Computed values

SG4 gives MgAgAuGeS4 in I-4 an electron effective mass of 0.14 m_e.
r²SCAN gives lithium vanadium telluride (LiVTe2) in P63/mmc an electron effective mass of 0.95 m_e.
r2SCAN+D3(BJ) gives strontium cadmium selenide (Sr2CdSe3) in Immm an electron effective mass of 0.21 m_e.
r2SCAN+D3(BJ) predicts that Sr2CdI6 in P-31m (remark: doubtful) has an electron effective mass of 0.48 m_e.